Calculated properties

hcp metallic silver | rev-vdW-DF2 | N(E) within ~0.2 eV of E$_F$ 0.287 states/eV per atom | orientationally averaged unscreened plasma frequency 9.034 eV | basal-plane Drude plasma energy ħω_p 9.036 eV | c-axis unscreened plasma energy 9.031 eV | orientation-averaged ρλ product 8.413 10⁻¹⁶ Ω m² | basal-plane ρλ 8.223 10⁻¹⁶ Ω m² [experimental value: Ag (Fm-3m): plasma energy 8.88 eV (Drude fit to reflectance), plasma energy 9.2 eV (Drude plasma energy), plasma energy 9.02 eV (Drude fit to optical data)]
AgIn in P3m1, trigonal | GGA-PBE (remark: doubtful: the k-mesh, or the interpolation on it, may be too coarse) | N(E) within ~0.2 eV of E$_F$ 0.340 states/eV per atom
AgAl in P6$_3$/mmc, hexagonal, in the unit cell of CoAl | WC | N(E) within ~0.2 eV of E$_F$ 0.259 states/eV per atom
B$_2$HfV in Pmn2$_1$, orthorhombic, +2.25% shear deformation between [001] and [010] | GGA-PBE | N(E) within ~0.2 eV of E$_F$ 0.416 states/eV per atom
Pb2MnVO6 in Pmm2 | GGA-PBEsol | N(E) within ~0.2 eV of E$_F$ 0.210 states/eV per atom | spin polarization ratio near the Fermi energy 12.91 % | max. atomic spin moment m$_s$ 3.272 Bohr magnetons
niobium(IV) selenide in P6$_3$/mmc, hexagonal | r²SCAN+rVV10 | N(E) within ~0.2 eV of E$_F$ 0.884 states/eV per atom
Sr2Ga3Al5 in P2 | optB88-vdW | N(E) within ~0.2 eV of E$_F$ 0.226 states/eV per atom
FeReS$_4$ in P2/m, monoclinic | RPBE | N(E) within ~0.2 eV of E$_F$ 0.303 states/eV per atom
L11 CuPt in R-3m, rhombohedral, uniaxially strained by -1% along [0001] | GGA-PBE | N(E) within ~0.2 eV of E$_F$ 0.447 states/eV per atom | average band velocity magnitude at E$_F$ 7.141 10⁵ m/s | energy relative to the unstrained structure 1.162 meV per atom | axial stress under uniaxial loading (tensile positive) -2.688 GPa
HfSi$_4$Ti in Amm2, orthorhombic, uniaxially strained by +1.5% along [100] | revPBE | N(E) within ~0.2 eV of E$_F$ 0.247 states/eV per atom | energy relative to the unstrained structure 2.460 meV per atom | axial stress under uniaxial loading (tensile positive) 3.359 GPa
HfZrNiP in P21/m | GGA-PBE | N(E) within ~0.2 eV of E$_F$ 0.732 states/eV per atom
A15 trivanadium silicide, in the unit cell of V$_3$Ge | MS2 (remark: doubtful: the average over energy may be far from the value at the Fermi level itself, and can even change the other way) | N(E) within ~0.2 eV of E$_F$ 1.514 states/eV per atom
IrPdPt$_2$Si$_4$ in Pm, monoclinic | GGA-PBE | N(E) within ~0.2 eV of E$_F$ 0.247 states/eV per atom
AlInNSb in P3m1, trigonal, +1.5% shear deformation between [11-20] and [1-100] | r2SCAN meta-GGA | N(E) within ~0.2 eV of E$_F$ 0.205 states/eV per atom
BaO$_6$PbRu$_2$ in Imm2, orthorhombic | TPSS | N(E) within ~0.2 eV of E$_F$ 0.302 states/eV per atom | spin polarization ratio near the Fermi energy -66.83 % | max. atomic spin moment m$_s$ 1.352 Bohr magnetons
BaSrRu2O6 in Imm2, -1.5% uniaxial strain along [010] | GGA-PBEsol | N(E) within ~0.2 eV of E$_F$ 0.529 states/eV per atom | spin polarization ratio near the Fermi energy -7.61 % | max. atomic spin moment m$_s$ 1.127 Bohr magnetons | energy relative to the unstrained structure 2.587 meV per atom | axial stress under uniaxial loading (tensile positive) -4.005 GPa
N$_3$Nb$_2$ in P-3m1, trigonal | GGA-PBEsol | N(E) within ~0.2 eV of E$_F$ 0.360 states/eV per atom | modulus of rigidity (Hill average) 164.0 GPa | aggregate Young's modulus Y (VRH) 419.9 GPa | C11 506.1 GPa | C12 197.8 GPa | C13 186.2 GPa
CuIn$_2$O$_6$Sn in P-6m2, hexagonal | GGA-PBE | N(E) within ~0.2 eV of E$_F$ 0.184 states/eV per atom | spin polarization ratio near the Fermi energy 45.10 % | max. atomic spin moment m$_s$ 0.596 Bohr magnetons
Mo in Im-3m | SCAN | N(E) within ~0.2 eV of E$_F$ 0.554 states/eV per atom | average band velocity magnitude at E$_F$ 8.318 10⁵ m/s
Fe2PtCo in Pmmm | GGA-PBE | N(E) within ~0.2 eV of E$_F$ 1.083 states/eV per atom | average band velocity magnitude at E$_F$ 2.799 10⁵ m/s | spin polarization ratio near the Fermi energy -68.51 % | max. atomic spin moment m$_s$ 2.806 Bohr magnetons
CuFeCoAu in Pmm2 | GGA-PBE | N(E) within ~0.2 eV of E$_F$ 0.605 states/eV per atom | average band velocity magnitude at E$_F$ 4.180 10⁵ m/s | spin polarization ratio near the Fermi energy -45.57 % | max. atomic spin moment m$_s$ 2.856 Bohr magnetons
LiAg2H6 in P321 | WC | N(E) within ~0.2 eV of E$_F$ 0.112 states/eV per atom
CoMnPd$_3$Pt$_3$ in Pmm2, orthorhombic | GGA-PBEsol | N(E) within ~0.2 eV of E$_F$ 1.269 states/eV per atom | spin polarization ratio near the Fermi energy -40.23 % | max. atomic spin moment m$_s$ 3.833 Bohr magnetons
AuMn$_2$Zn in P4/mmm, tetragonal, uniaxially strained by +1.5% along [110] | WC (remark: not the ground state) | N(E) within ~0.2 eV of E$_F$ 0.585 states/eV per atom | average band velocity magnitude at E$_F$ 4.652 10⁵ m/s | spin polarization ratio near the Fermi energy -43.55 % | max. atomic spin moment m$_s$ 3.753 Bohr magnetons